First-principles data

[Ti(HPO₄)₂(OH)₂(H₂O)]2− in water, octahedral, singlet, ligand bound by 3 phosphoryl O, protonated at phosphoryl O ×2; ligand, in any protonation state: phosphate; B3LYP-D4/C-PCM with 12 explicit outer waters; mean coordination bond length ⟨Ti–O(phosphoryl)⟩: 2.011 Å; mean titanium–oxygen distance for coordinated OH⁻: 1.831 Å; mean Ti–O(water) bond distance: 2.338 Å; number of H-bonds donated by the solute to the outer waters: 3; number of hydrogen bonds donated to the solute by outer-shell water molecules: 9